Calculated properties

Crystal & Symmetry & System & Theory & Remark & Result \\
\hline
perovskite SrSnO3 & - & (110) film at -2% biaxial strain, space group Pnma & PBEsol & not checked against measurements & minimum Γ-point optical phonon wavenumber (20-atom cell, without LO/TO splitting) 98 cm-1; max. optical phonon freq. at Γ (20-atom cell, no NAC) 736 cm-1 \\
gas-phase dissociative ionization e⁻ + Ti(iPr)(OMe)3 → Ti(iPr)(OMe)2 + OCH3⁺ (rearranged) + 2 e⁻ & - & - & B2GP-PLYP-D3(BJ)//ωB97X-D3(BJ) & not checked against measurements & minimum energy thermochemically required for the reaction at 0 K 11.80 eV \\
diamond cubic Si & Fd-3m & Ga on Si's site next to a vacancy of Si, charge -1, spin 1, about C3v symmetry, nucleus: Ga with 3 Si at 2.39 Å, part of the defect, 3.73 Å from the atom with the most spin & HSE06 & - & spin-up minus spin-down electron count in the atom's Voronoi cell -0.013 electrons; integrated s spin density inside the atomic PAW sphere -0.002 electrons; atomic p spin population ρ$_p$ (PAW sphere) -0.012 electrons; integrated d spin density inside the atomic PAW sphere 0.007 electrons \\
dissociative electron attachment to gas-phase Ir(PF$_3$)$_4$ forming PF$_3$⁻ and Ir(PF$_3$)$_3$ & - & - & PBE0-D3(BJ)//ωB97X-D3(BJ) & not checked against measurements & minimum energy thermochemically required for the reaction at 0 K 2.09 eV \\
bimolecular gas-phase addition step NH$_3$ + VOCl$_3$ → V(NH$_2$)(OH)Cl$_3$ & - & - & transition-state theory with Eckart tunneling on PW6B95-D3(BJ)//ωB97X-D3(BJ) & not checked against measurements; may be far slower at low pressure & base-10 logarithm of the limiting high-pressure rate constant k$_∞$ in cm³ molecule⁻¹ s⁻¹ at 100 °C -36.8; base-10 logarithm of the limiting high-pressure rate constant k$_∞$ in cm³ molecule⁻¹ s⁻¹ at 200 °C -32.0; base-10 logarithm of the limiting high-pressure rate constant k$_∞$ in cm³ molecule⁻¹ s⁻¹ at 300 °C -28.7; base-10 logarithm of the limiting high-pressure rate constant k$_∞$ in cm³ molecule⁻¹ s⁻¹ at 400 °C -26.4 \\
one Cu atom on defect-free freestanding single-layer 1T-PtS$_2$ & - & adsorption configuration, supercell of 48 atoms excluding the adatom & HSE06+rVV10 on r²SCAN+rVV10 geometries & the spin state depends on the k-mesh & highest occupied molecular orbital (HOMO) energy with respect to the vacuum on the atom's side of the sheet -5.27 eV; lowest unoccupied level relative to vacuum on the atom side -4.60 eV \\
gaseous TiMe2 & - & name: dimethyltitanium & CCSD(T)//ωB97X-D3(BJ) & not checked against measurements & vertical IE 6.88 eV; adiabatic ionization energy (AIE) 6.72 eV; VEA 0.58 eV; adiabatic electron affinity 0.64 eV; vertical detachment energy of the anion 0.63 eV \\
a-GaZnO (Ga:Zn = 1:1) & - & Ga atom (bonded to 4 O; 3.64 Å from the defect) at interstitial H (charge -1; as H on metal; nearest metals Zn at 1.7 Å, Zn at 1.8 Å, Ga at 2.5 Å, Zn at 3.1 Å and Ga at 3.3 Å) & r2SCAN & not checked against measurements; a learned potential made the glass; usually not the lowest form at this charge; without the cell's charged background, about 0.2 eV higher per unit of positive charge; with the core hole its sign may differ & initial-state contribution to the Ga 1s binding energy shift from the average over Ga atoms in the defect-free film -0.35 eV; initial-state Ga 1s core-level binding energy shift relative to the same atom in the defect-free structure -0.03 eV \\
clean β-Si$_3$N$_4$(0001) surface & - & band of the antisymmetric deformation of CH3 bonded to C (mixed with the antisymmetric deformation of CH3 bonded to N; scissor of CH2 bonded to C and N; 10 modes per cell) at the reacting site after the step Hf(NEtMe)4 → Hf(NEtMe)3* + NEtMe*, 1.5 nm² surface cell & PBEsol & such values missed their lab check in r2SCAN+rVV10; the product may have lower forms & intensity-weighted harmonic frequency ΣI_iω_i/ΣI_i 1398 cm-1 \\
amorphous HfO$_2$ surface with an OH density of 6.7 nm⁻² & - & reaction [C4H9S]* + Hf(NMe2)4 → NMe2* + [C4H9S]Hf(NMe2)3 (Hf(NMe2)4 = tetrakis(dimethylamido)hafnium) at a full inhibitor layer of butanethiol (bound by BuSH + OH* → C4H9S* + H2O; 3.3 per nm²), surface cell area 1.19 nm², p = 10 Pa & transition-state theory on r²SCAN+rVV10 & not checked against measurements; from a constrained structure, not a true saddle; one patch of a glass that a learned potential made; with estimated vibrations & log10 of the net turnover frequency in s⁻¹ at 150 °C, neglecting competing reactions -10.7; log10 of the net turnover frequency in s⁻¹ at 250 °C, neglecting competing reactions -10.1; log10 of the net turnover frequency in s⁻¹ at 350 °C, neglecting competing reactions -9.7 \\
the aqueous cleavage of the Si-N bond of Si(NH2)2F-NHSiH3 (a cluster model of silicon nitride) by F⁻ & - & 2 further explicit waters, etchant at 1 mol/L, associative path & ωB97M-V/SMD//B3LYP-D4 & this method missed its lab check & ΔE$_{el}$(separated reactants → reactant complex) -42.0 kJ/mol; electronic energy of the first transition state (Si–O bond formation with hydrogen transfer) with respect to the isolated reactants 2.0 kJ/mol; electronic energy of INT1 (adduct) relative to the isolated reactants -24.2 kJ/mol; electronic energy of TS2 (2 H transfers) relative to the separated reactants -7.9 kJ/mol; relative electronic energy of the second intermediate (adduct, separated reactants set to zero) -93.7 kJ/mol; electronic energy of transition state 3, where the silicon–fluorine bond forms, relative to infinitely separated reactants -20.2 kJ/mol \\
[VO$_2$(H$_2$PO$_4$)(H$_2$O)$_3$] in water & - & distorted octahedral, singlet, ligand bound by 1 phosphoryl O, protonated at phosphoryl O ×2; ligand, in any protonation state: phosphate & ωB97M-V/SMD//B3LYP-D4 with no outer waters & - & E$_{HOMO}$ -10.554 eV; orbital energy of the possibly diffuse LUMO -0.092 eV; ΔE$_{solv}$ (continuum model) -188.6 kJ/mol; molecular dipole moment 11.71 D \\
BH$_2$N(C(CH$_3$)(NCH(CH$_3$)$_2$))(CH(CH$_3$)$_2$) adsorbed on the Cu(111) surface & - & - & rev-vdW-DF2 & - & minimum adsorbate–surface B–Cu distance 2.17 angstrom; minimum adsorbate–surface H–Cu distance 1.77 angstrom; minimum adsorbate–surface N–Cu distance 2.08 angstrom; longest boron-hydrogen bond length in the adsorbate 1.26 angstrom; B–N bond length in the adsorbate 1.49 angstrom; longest nitrogen-carbon bond length in the adsorbate 1.50 angstrom \\
the Rh vacancy on Al-terminated CsCl-type RhAl(210) & - & ideal cut, lowest-energy termination & PBEsol & the same calculation in r2SCAN missed its lab check on pure metals' adatoms & hopping barrier along [001] 1.94 eV; activation energy Q for [001] diffusion, formation plus migration, at exact stoichiometry and 300 °C 2.87 eV \\
the gas-phase reaction Ge(OiPr)4 → Ge(OH)(OiPr)3 + propene & - & - & ωB97M-V//PBE0-D3(BJ) & not checked against measurements & one-step activation enthalpy at 298 K 244.3 kJ/mol; Δ‡G (one step, 298 K, 1 bar) 239 kJ/mol; Δ‡G (one step, 500 K, 1 bar) 236 kJ/mol; Δ‡G (one step, 700 K, 1 bar) 232 kJ/mol \\
gas-phase dissociation InMe2(NH2) → InMe(NH2) + CH3 & - & - & ωB97M-V//ωB97X-D3(BJ) & not checked against measurements & dissociation energy at 0 K 2.78 eV \\
clean Si(001)-(2×1) surface, ε$_{xx}$ = ε$_{yy}$ = +1.5% & - & reaction Sn (second layer) + Si (top layer) → Sn (top layer) + Si (second layer) (direct exchange between the top two layers; the two bonded atoms swap places directly, with no adatom or vacancy to help), 2.44 nm² supercell & HSE06-D3(BJ)//r²SCAN+rVV10 & not checked against measurements; a bare dimer is flat rather than buckled in some state; on this stretched face a flat dimer may be lower & ΔE$_{rxn}$ -0.35 eV; reaction energy into the product at the optimal site identified -0.59 eV \\
removal of one oxygen atom from an isolated HCOCl molecule to leave CHCl & - & - & B2GP-PLYP-D3(BJ)//ωB97X-D3(BJ) & not checked against measurements; a ground state's spin is unsure & dissociation energy at 0 K 7.76 eV \\
cubic Rh (rhodium) & Fm$\bar{3}$m & vacancy-trapped fluorine, equilibrium vacancies, 1 bar F$_2$, compound formation excluded & PBEsol on rescaled r²SCAN geometries & not checked against measurements & log₁₀ c$_{eq}$ (dissolved F atoms per host atom, T = 100 °C) -23.5; log₁₀ c$_{eq}$ (dissolved F atoms per host atom, T = 400 °C) -14.0; log₁₀ c$_{eq}$ (dissolved F atoms per host atom, T = 800 °C) -9.5 \\
gaseous Mg(allyl)2 & - & name: bis(allyl)magnesium & ωB97X-D3(BJ) & - & Hirshfeld charge on Mg 0.50 e; Hirshfeld charge on each allyl ligand -0.25 e \\
(100) facet of HfF$_4$ & - & reaction Hf(OCH3)2* + F* + CH3OH(g) → Hf(OCH3)3* + HF(g) at a top Hf atom (originally bonded to 6 F), 1.52 nm² supercell & RPBE//r²SCAN+rVV10 & not checked against measurements; a state may be metastable & reaction energy ΔE for taking up the ligand 0.94 eV \\
the gas-phase insertion BCl3 + SiF2 → BCl2SiClF2 & - & - & transition-state theory with Eckart tunneling on PBE0-D3(BJ)//ωB97X-D3(BJ) & the same calculation in ωB97M-V missed its lab check on rates; may be far slower at low pressure & base-10 logarithm of the limiting high-pressure rate constant k$_∞$ in cm³ molecule⁻¹ s⁻¹ at 100 °C -14.4; base-10 logarithm of the limiting high-pressure rate constant k$_∞$ in cm³ molecule⁻¹ s⁻¹ at 200 °C -14.3; base-10 logarithm of the limiting high-pressure rate constant k$_∞$ in cm³ molecule⁻¹ s⁻¹ at 300 °C -14.2; base-10 logarithm of the limiting high-pressure rate constant k$_∞$ in cm³ molecule⁻¹ s⁻¹ at 400 °C -14.1 \\
wurtzite AlN with Sc on 25% of the cation sites & - & (0001) film at -3% biaxial strain, one quasi-random Al36Sc12N48 cell, single domain & r²SCAN+rVV10 & not checked against measurements & stiffness matrix element C11 367 GPa; stiffness matrix element C12 177 GPa; stiffness matrix element C13 136 GPa; stiffness matrix element C33 330 GPa; stiffness matrix element C44 85 GPa \\
amorphous SiO$_2$ surface with an OH density of 4.1 nm⁻² & - & reaction O-H* + BuCN → O-(BuCN·H)* (BuCN = pentanenitrile), surface cell area 1.45 nm², p = 10 Pa & transition-state theory on rev-vdW-DF2//r²SCAN+rVV10 & this method missed its lab check on sticking probabilities; a lower path may exist; one patch of a glass that a learned potential made; the slab has a lower form & Arrhenius activation energy for reaction from the adsorbed state (250 °C) 1.56 eV; log10 of the first-order rate constant for reaction of the adsorbed species, in s⁻¹, at 250 °C -2.3; log10 of the rate constant of the reverse reaction in s⁻¹ at 250 °C 6.4; log10 of the site-normalized forward reaction rate in s⁻¹ at 250 °C, treating the reaction as irreversible -5.6 \\
an isolated pair of neutral He and Ne atoms & - & lowest electronic state found, head-on collision, by centre-of-mass energy & scalar-relativistic ωB97M-V & the same calculation in r2SCAN missed its lab check on noble gases' repulsion below 80 eV & distance of closest approach r$_0$ at E = 1000 eV 0.139 angstrom; distance of closest approach r$_0$ at E = 3000 eV 0.0653 angstrom \\
gas-phase DI process e⁻ + Mo(O$_2$CH) → Mo + O$_2$CH⁺ + 2e⁻ accompanied by isomerization of the fragment ion & - & - & CCSD(T)//ωB97X-D3(BJ) & not checked against measurements & minimum energy thermochemically required for the reaction at 0 K 11.23 eV \\
the gas-phase ion-pair formation e⁻ + TeH(NCO) → Te(NCO)⁺ + H⁻ + e⁻ & - & - & ωB97M-V//ωB97X-D3(BJ) & not checked against measurements & minimum energy thermochemically required for the reaction at 0 K 10.52 eV \\
AlAs (aluminum arsenide) & - & H-on-As substitution, charge state 0, off-center H resembling a vacancy-interstitial pair, defect density 1e20 cm⁻³ & r²SCAN + T-matrix and Boltzmann transport & this method missed its lab check & decrease in the lattice contribution to the thermal conductivity at 300 K 73 %; 1/κ$_{defective}$ − 1/κ$_{pristine}$ at 300 K 27 m K/kW \\
cubic Al (aluminum) & Fm$\bar{3}$m & vacancy-mediated jump of one Co solute atom into an adjacent vacant Al site, d = 2.83 Å, Δ(x, y, z) = (0, 0.5, 0.5) in fractional coordinates & RPBE + a wind-force scattering model & the same calculation in r2SCAN missed its lab check; the functionals differ widely & electron-wind coefficient K = Z*$_{wind}$ ρ for current along the jump (negative for a push along the electron flow) -712 uOhm cm \\
one Se atom on suspended graphene with a hexagonal hexavacancy whose 6 edge carbons are substituted with N & - & - & r²SCAN+rVV10 & r2SCAN+rVV10 missed the one such barrier measured; the atom falls into the opening, which then holds it & energy barrier from its landing spot through the sheet to the opposite side 0.00 eV \\
second transition state in the aqueous cleavage of the Sn-O bond of Sn(CH3)(OH)2-OSn(OH)2CH3 (a cluster model of a tin-oxo resist) by H2SO4 & - & 3 further explicit waters, etchant at 1 mol/L, its parts already together, a path on which the metal first binds the new group; at this point: Sn-O breaks & B3LYP-D4/C-PCM & - & interatomic distance r(Sn-O) for the bond to the departing group 3.030 angstrom; magnitude of the imaginary vibrational frequency 65 cm-1 \\
FeSi-type ruthenium monosilicide & P2$_1$3 & Al interstitial defect & r²SCAN with HSE06 band edges & an unsure finite-size correction; a lower state may be missing; spin-orbit coupling matters here, and is left out; this method missed its lab check & (+3/+2) thermodynamic transition level above the valence band edge 0.34 eV; (+3/+2) thermodynamic transition level below the conduction band edge 0.40 eV \\